Calculated properties

| compound | space group | system | functional | remark | log10 of the diffusivity in m²/s (100 °C) | log10 of the diffusivity in m²/s (400 °C) | log10 of the diffusivity in m²/s (800 °C) | activation energy of diffusion (Arrhenius slope at 400 °C) [eV] | log10 of the diffusion prefactor D0 in m²/s (400 °C) |
|---|---|---|---|---|---|---|---|---|---|
| Ti2CN | I41/amd, no. 141 | Cl diffusing interstitially, Cl sitting on an C site, C displaced, slowest direction, in-plane (001) | r2SCAN + harmonic transition-state theory | not checked against measurements; the lowest interstitial has a host atom off its site, which may take a high barrier to reach; in the undisturbed crystal it would dissolve less, bind to vacancies much more strongly and perhaps move faster; the small cell strains the interstitial, raising its energy; the small cell strains the saddle, raising its energy; a lower path may have been missed; most of the impurity would be trapped at vacancies, so a measured diffusivity would be lower; reaching this path from the most stable site may cost more | -65.3 | -39.6 | -27.7 | 4.26 | -7.7 |
| Ru | P63/mmc, no. 194 | S diffusing interstitially, along [001], the slowest diffusion direction | r2SCAN + harmonic transition-state theory | not checked against measurements; the small cell strains the interstitial, raising its energy; the small cell strains the saddle, raising its energy; most of the impurity would be trapped at vacancies, so a measured diffusivity would be lower | -21.1 | -14.5 | -11.5 | 1.08 | -6.4 |
| hafnium nitride (HfN) | Fm-3m, no. 225 | C diffusing interstitially, host N pushed off its site and replaced by C in the relaxed initial state | PBEsol + harmonic transition-state theory on rescaled r2SCAN geometries and vibrations | not checked against measurements; most of the impurity would be trapped at vacancies, so a measured diffusivity would be lower; reaching this path from the most stable site may cost more | -39.2 | -24.8 | -18.1 | 2.39 | -6.9 |
| Ti2AlN | P63/mmc | F migration by the interstitial mechanism, in the fastest direction, within the (001) plane | PBEsol + harmonic transition-state theory on rescaled r2SCAN geometries and vibrations | not checked against measurements; one saddle of the network is mostly a move of host atoms, with an assumed prefactor | -21.3 | -14.6 | -11.4 | 1.13 | -6.1 |
| PtAl2 | Fm-3m | Ar migration by the interstitial mechanism, at rest Ar takes a site of Pt and pushes that atom out | r2SCAN+rVV10 + harmonic transition-state theory on rescaled r2SCAN geometries and vibrations | not checked against measurements; the lowest interstitial has a host atom off its site, which may take a high barrier to reach; in the undisturbed crystal it would dissolve less, bind to vacancies much more strongly and perhaps move faster; the saddle has a very soft mode, so its vibrations are rough; one saddle of the network is mostly a move of host atoms, with an assumed prefactor; reaching this path from the most stable site may cost more | -30.3 | -19.8 | -14.9 | 1.75 | -6.8 |
| Ti-Al compound TiAl3 | I4/mmm, no. 139 | P diffusing interstitially, P kicks out Al and occupies its site en route, parallel to [001], the direction of fastest transport | PBEsol + harmonic transition-state theory on rescaled r2SCAN geometries and vibrations | not checked against measurements; most of the impurity would be trapped at vacancies, so a measured diffusivity would be lower | -22.9 | -15.2 | -11.6 | 1.28 | -5.5 |